Formula; Space group; Case; Method; Remark; Result; lab value
Pt1 Si1 Y2; Amm2, No. 38; (010) slab, 4.0 Å thick; TASK; -; ionization energy 1.26 eV; -
Be2Zn3SSe4; I-4m2; (100) surface, 3.8 Å film; HISS; -; calculated lowest direct band-gap energy E_dir 3.937 eV; -
Mo1 Rh2; Pnma, No. 62; Fe substituting for Rh (site 1 of 2), 1/16 substitution; r²SCAN; -; density of states within about 0.4 eV of the Fermi energy 0.647 states/eV per atom; -
Sc3Au3Zn2Sn; Amm2; -; vdW-DF3-opt2; doubtful: it includes the strain energy of another functional's geometry; enthalpy of formation -0.70 eV per atom; -
K2TiBr4I2; C2/m; (001) surface, 18.7 Å film; rev-vdW-DF2; doubtful: it includes the strain energy of another functional's geometry; surface energy 0.12 J/m2; -
Hg1 S3 Se3 Zn5; Pmm2, No. 25; neutral Se vacancy (site 2 of 3), 24-atom simulation cell; r²SCAN; -; "calculated largest eigenvalue gap in the neighborhood of the Fermi level 1.224 eV; calculated E_gap (HOMO-LUMO) 1.224 eV"; -
Ag1 In1 Se2; R3m, No. 160; (11-20) slab, 4.3 Å thick; GGA-PBEsol; -; calculated energy gap 1.75 eV; bulk Ag1 In1 Se2 (I-42d): band gap 1.18 eV
Hf1 S2 Se2 Ta1; P2/m, No. 10; -; rev-vdW-DF2; -; enthalpy of formation -1.24 eV per atom; -